When polar Pca2₁ Hf0.5Zr0.5O2 containing Mn on 9.38% of cation sites together with compensating O-site vacancies on 4.69% of O sites (fully relaxed (zero stress), one Zr15Hf14Mn3O61 SQS realization, single ferroelectric domain, Voigt axes 1 ∥ long lattice vector and 3 ∥ P counted from fluorite) is calculated with DFT-HSE06 (remark: not checked against measurements), the piezoelectric tensor component d33 is -1.4 pm/V, the piezoelectric tensor component d31 is 1.3 pm/V, the piezoelectric tensor component d32 is -3.0 pm/V, the piezoelectric tensor component d15 is 2.4 pm/V, the piezoelectric tensor component d24 is 11.9 pm/V and the film piezoelectric modulus d33,f under substrate clamping, along c is -2.02 pm/V.

We ran r²SCAN+rVV10 on Nb/N co-substituted polar orthorhombic Hf0.5Zr0.5O2, Nb at 12.5% of the cation sublattice and N at 6.25% of the anion sublattice (fully relaxed (zero stress), one Hf14Zr14Nb4O60N4 SQS realization, single ferroelectric domain, Voigt axes 1 ∥ long lattice vector and 3 ∥ P counted from fluorite) (remark: not checked against measurements) and found that its piezoelectric tensor component d33 is -1.5 pm/V, its piezoelectric tensor component d31 is -3.9 pm/V, its piezoelectric tensor component d32 is -2.7 pm/V, its piezoelectric tensor component d15 is -4.0 pm/V, its piezoelectric tensor component d24 is 8.5 pm/V and its film piezoelectric modulus d33,f under substrate clamping, along c is -3.46 pm/V.

When Gd-substituted wurtzite AlN (33.3% cation-site substitution) (no applied stress, one SQS realization with cell contents Al32Gd16N48, uniformly poled (one domain)) is calculated with DFT-PBEsol (remark: the same calculation in r2SCAN+rVV10 missed its lab check), the piezoelectric tensor component d33 is 17.0 pm/V, the piezoelectric tensor component d31 is -7.7 pm/V, the piezoelectric tensor component d15 is -6.9 pm/V and the film piezoelectric modulus d33,f under substrate clamping, along c is 8.79 pm/V.

We ran DFT-HSE06 on wurtzite AlN co-doped with Zn (16.7% of cation sites) and Hf (16.7% of cation sites) (no applied stress, one SQS realization with cell contents Al32Zn8Hf8N48, uniformly poled (one domain)) (remark: the same calculation in r2SCAN+rVV10 missed its lab check) and found that its piezoelectric tensor component d33 is 12.6 pm/V, its piezoelectric tensor component d31 is -4.7 pm/V, its piezoelectric tensor component d15 is -3.0 pm/V and its film piezoelectric modulus d33,f under substrate clamping, along c is 8.14 pm/V.